Computed values

Q: What does r²SCAN on HSE06 geometries give for N_i-Mn_Ga in hexagonal gallium(III) nitride (charge 0, spin 5/2, about C1 symmetry, nucleus: Ga with 4 N at 1.93 to 1.96 Å, 3.1 Å from the atom with the most spin) (remark: a state with opposed spins is lower; not HSE06's ground state)?
A: The ⁶⁹Ga quadrupole coupling constant is 6.18 MHz and the net unpaired spin inside the atomic Voronoi polyhedron is 0.007 electrons.

Task: estimate the HSE06 result for Li_Ga-Ca_Ga in beta-gallia (C2/m, No. 12) (charge -2, spin 1/2, on the Ga site with 4 O at a mean 1.84 Å and the Ga site with 6 O at a mean 2.00 Å, about C1 symmetry, nucleus: Ga with 6 O at 1.84 to 2.12 Å, 4.14 Å from the atom with the most spin).
Answer: ⁶⁹Ga quadrupole coupling constant -26.5 MHz, EFG asymmetry (Vxx − Vyy)/Vzz 0.65, net unpaired spin inside the atomic Voronoi polyhedron 0.000 electrons and d-orbital spin population in the atom's PAW sphere 0.001 electrons

Task: estimate the DD-PBE0 on HSE06 geometries result for Ga_Al-C_O in sapphire (aluminium oxide) (charge +3, spin 1/2, about C1 symmetry, nucleus: Ga with 5 O at 1.91 to 2.05 Å and 1 C at 2.12 Å, part of the defect, 2.12 Å from the atom with the most spin).
Answer: ⁶⁹Ga quadrupole coupling constant 19.3 MHz and net unpaired spin inside the atomic Voronoi polyhedron 0.033 electrons

Q: What does r²SCAN on HSE06 geometries give for Y_Zr-Ga_Hf in ordered Hf0.5Zr0.5O2 (Pc, No. 7) (polar orthorhombic phase, Hf and Zr in alternate (001) planes, charge -1, spin 1/2, about C1 symmetry, nucleus: Ga with 6 O at 1.98 to 2.06 Å, part of the defect, 2.0 Å from the atom with the most spin) (remark: this charge is never the stable one)?
A: The ⁶⁹Ga quadrupole coupling constant is 11.7 MHz and the net unpaired spin inside the atomic Voronoi polyhedron is -0.009 electrons.

Task: estimate the PBEsol on HSE06 geometries result for Ga_In-Ga_In in bixbyite indium sesquioxide (Ia-3, No. 206) (charge +1, spin 1/2, on the In site with 6 O at a mean 2.18 Å and the In site with 6 O at a mean 2.19 Å, about C1 symmetry, nucleus: Ga with 6 O at 1.97 to 2.09 Å, part of the defect, 2.08 Å from the atom with the most spin).
Answer: ⁶⁹Ga quadrupole coupling constant 13.2 MHz and net unpaired spin inside the atomic Voronoi polyhedron -0.006 electrons